* CrP₂Se₆ (space group R3): LDA (remark: doubtful: the average over energy may be far from the value at the Fermi level itself, and can even change the other way) spin polarisation near the Fermi level 85.89 %
* Ti₄MoSi₃ (space group Cmmm), pressure: 6 GPa: PBEsol density of states within about 0.2 eV of the Fermi level 0.863 states/eV per atom
* PtSi₄ (space group Ccce), pressure: 7.5 GPa: HSE06 calculated band gap 0.0 eV
* C₈H₂₄Al₂N₂ (space group P2₁/c): rVV10 bulk modulus 10 GPa